Calculated properties

LiAgGa2S4 (I-42m), +1.2% biaxial strain in the (001) plane; DFT-PBEsol (remark: doubtful); directionally averaged hole effective mass (harmonic mean): 0.592 m_e
Zn2Al2O5 (#194), -3% biaxial strain in the (10-10) plane, other dimensions held; DFT-PBEsol; calculated band gap E_g: 2.29 eV